DFT results

wurtzite-structure AlN with 25% of its cation sites occupied by Yb (fully relaxed, single Al36Yb12N48 SQS, single domain) was studied in DFT (r2SCAN) (remark: not checked against measurements), where its piezoelectric constant e33 equals 1.96 C/m², its piezoelectric constant e31 equals -0.71 C/m², its piezoelectric constant e15 equals -0.32 C/m² and its piezoelectric constant e31,f of a clamped film equals -1.63 C/m².
a C dangling bond (backed by three Si) near the interface of SiO2 on the polar faces of 4H-SiC (0.8 Å into the 4H-SiC from interface 2, the C face, (000-1), of 4H-SiC against SiO2, total charge 0, reaction: C-H + H2O → C-OH + H2) was studied in hybrid DFT (HSE06) (remark: one path at one site in one model; an end point may not be fully relaxed; the reactants have a lower arrangement; not checked against measurements), where its forward barrier equals 6.20 eV and its reaction energy (final less initial state) equals 2.34 eV.
Within HISS + transition-state theory with r²SCAN prefactors, interstitial H in amorphous In-Ga-Zn oxide (In:Ga:Zn = 1:4:1) (174-atom sample no. 1) (remark: a learned potential made the glass; the activation energy is too high, to judge by measurements) is found to have an activation energy of the defect's diffusivity (charge +1, 100 to 400 °C) of 1.40 eV and a log10 of the diffusivity's Arrhenius prefactor in cm²/s (charge +1, 100 to 400 °C) of -0.8.
A nitrogen–silicon divacancy in beta-Si3N4 (charge +1, spin 1, on the N site with 3 Si at a mean 1.73 Å, about C1 symmetry, nucleus: Si with 4 N at 1.70 to 1.75 Å, 1.7 Å from the atom with the most spin) was studied in PBEsol on HSE06 geometries, where its net spin on the atom (in its Voronoi cell) equals 0.002 electrons.
A C atom (bonded to 3 H and Al; C-Al 1.96 Å; one of 2 alike) of intact adsorbed AlMe3 on a-SiO2 functionalized with OH at 4.1 groups/nm² (coverage 0.69 × 10¹⁴ cm⁻²) was studied in PBEsol ΔSCF on r²SCAN+rVV10 geometries (remark: not checked against measurements; one small patch, and a learned potential made the glass; the surface is metastable, as it has a lower form; at best metastable, as a reacted form is lower), where its core-level C 1s binding-energy shift (relative to C bonded to 3 H and Al in gaseous AlMe3) equals -1.37 eV.
Si0.5Ge0.5(100)-(2×1), with one H on each dimer atom, after adsorbing 0.8 HF per nm² (1.23 nm² cell) was studied in r²SCAN+rVV10 (remark: a rebuilt layer, which a real surface needn't reach; from a provisional projection; one random arrangement of the alloy), where its mean ICOHP of the intact back bonds to Ge, Si before the modification (surface Ge bonded to 1 H of the added atoms) equals -5.27 eV and its mean ICOHP of the intact back bonds to Ge, Si after the modification (surface Ge bonded to 1 H of the added atoms) equals -5.34 eV.
Within ωB97X-D3(BJ), the gas-phase reaction Si(CH3)2(N(CH3)2)2 + SiF(OSiH3)3 → SiF(CH3)2(N(CH3)2) + Si(OSiH3)3(N(CH3)2) (second reactant: a molecular model of a fluoride; surface modeled: silica) is found to have an activation entropy at 298 K and 1 bar (from separated reactants, singlet path) of -241.2 J/(mol K) and a zero-point contribution to the activation enthalpy (from separated reactants, singlet path) of 12.3 kJ/mol.
MoOCl adsorbed on Mo/N-terminated β-Mo2N(001) was studied in optB88-vdW//rev-vdW-DF2 (remark: the same calculation in rev-vdW-DF2 missed its lab check on binding energies), where its harmonic free energy of adsorption at 10 Pa (200 °C) equals -4.36 eV, its harmonic free energy of adsorption at 10 Pa (300 °C) equals -4.06 eV and its harmonic free energy of adsorption at 10 Pa (400 °C) equals -3.76 eV.
Within r²SCAN+rVV10, a Cl atom (bonded to Hf, and to Zr of the surface; one of 2 alike) of intact adsorbed HfCl4 on hydroxylated m-ZrO2(-111) at a bridging OH coverage of 4.5 nm⁻² (coverage 0.75 × 10¹⁴ cm⁻²) (remark: a bond of the surface opens) is found to have a bond length Cl-Hf of 2.45 Å, a bond length Cl-Zr (to the surface) of 2.90 Å and a height above the adsorbate-free surface's top heavy atom of 1.2 Å.
Within PBEsol on HSE06 geometries, an O vacancy with added 2 H (charge +4; 2.1 Å into the amorphous In2O3 from the interface; nearest its centre are O at 0.9 Å, In at 1.8 Å and O at 1.9 Å) in a stack of amorphous HfO2 on amorphous In2O3 (remark: atoms' shifts narrowly missed their lab check; one small model of the interface; the passivant doesn't stay bonded at the defect) is found to have an initial-state O 1s binding-energy shift caused by the defect (one atom 4.3 Å from the defect's centre) of 0.40 eV, an initial-state Hf 4f binding-energy shift caused by the defect (one atom 4.5 Å from the defect's centre) of 0.69 eV, an initial-state O 1s binding-energy shift caused by the defect (one atom 4.8 Å from the defect's centre) of 0.60 eV, an initial-state In 3d binding-energy shift caused by the defect (one atom 4.9 Å from the defect's centre) of 0.65 eV, an initial-state Hf 4f binding-energy shift caused by the defect (one atom 5.1 Å from the defect's centre) of 0.33 eV and an initial-state In 3d binding-energy shift caused by the defect (one atom 5.4 Å from the defect's centre) of 0.62 eV.
Within B2GP-PLYP-D3(BJ)//ωB97X-D3(BJ), the gas-phase dissociative ionization e⁻ + Al(MeCp)Me → AlMe⁺ + MeCp + 2 e⁻ (remark: not checked against measurements) is found to have a thermochemical threshold energy at 0 K of 9.63 eV.
the cleavage of the Ge–Si bond by aqueous F⁻ in the GeH2(OH)-SiH3 cluster model of SiGe (3 additional explicit H₂O, etchant at 1 mol L⁻¹, alternative pathway (direct, no adduct) rather than the lowest found) was studied in r²SCAN-D4/SMD//B3LYP-D4 (remark: this method missed its lab check; rough, as a constrained structure stands in for a saddle; ωB97M-V's barriers for Ge and SiGe are far above those from measured etch rates), where its Gibbs energy barrier at 25 °C (largest rise from the reactants or any minimum reached first) equals 135.2 kJ/mol.
An O atom (bonded to 4 In at 2.10 to 2.55 Å) in a-In–Ga–Zn–O with cation ratio In:Ga:Zn = 3:1:2 (quenched sample no. 4, free of defects) was studied in HSE06 on r²SCAN geometries (remark: such values missed their lab check; a learned potential made the glass), where its quadrupole coupling C_Q of ¹⁷O equals 3.32 MHz.
The reaction Si-O + HBr → Si-Br + H-O of one molecule with one Si-O bond in amorphous Si2N2O network (transition structure for one 1.64 Å bond taken as typical, between an attacked Si with 1 O and 3 N nearest neighbours and a leaving O with 2 Si at 126° to the bond) was studied in r²SCAN+rVV10 (remark: a learned potential made the glass; the highest of 2 saddles), where its Bader charge of the attacked Si equals 2.87 e, its Bader charge of the leaving O equals -1.46 e, its Bader charge of the molecule's Br equals -0.61 e and its Bader charge of the transferred H equals 0.64 e.
one N atom replacing one Si atom 2.5 Å under the Si-terminated (112) face of MoSi2 in its tetragonal form was studied in rev-vdW-DF2 (remark: this method missed its lab check on pure metals; metastable, as a structure with a displaced host atom lies lower), where its substitution energy (N taken from gaseous NH3 minus 3/2 H2, Si returned to solid Si) equals 2.59 eV and its segregation energy (from the like site 4.4 Å deep, negative if this site is favored) equals -1.22 eV.
The band of the Hf-O stretch of OH bonded to Hf (3 modes per cell) on HfO2(-111) (monoclinic, hydroxylated, terminal OH 2.3/nm², bridging OH 2.3/nm², H2O 2.3/nm²) (cell covering 1.3 square nanometres) was studied in rev-vdW-DF2, where its mean length of the stretching bonds equals 2.107 Å.